Formula & Symmetry & Theory & Remark & Computed band gap [eV] \\
\hline
Au1 Cd1 Sm1 & P-62m & HSE06 & 4f levels left out & 0.00 \\
Cu2InBSe4 & I-4 & HSE06 & - & 1.72 \\
chalcopyrite TlCuS2 & I-42d & HSE06 with spin-orbit coupling & - & 0.14 \\
Ir1 O6 Sr3 & P2_1/c & HSE06 & - & 1.95 \\